TaNbO5 in #31, +3% biaxial strain in the (001) plane; DFT (LDA); longest Nb bond length in the first coordination shell: 2.201 Å; strain perpendicular to the (001) plane: -2.437 %
Ti5Nb2NiSi8 in #6, -1% biaxial strain in the (001) plane; DFT-PBEsol; longest Nb bond length in the first coordination shell: 2.746 Å; strain perpendicular to the (001) plane: 1.126 %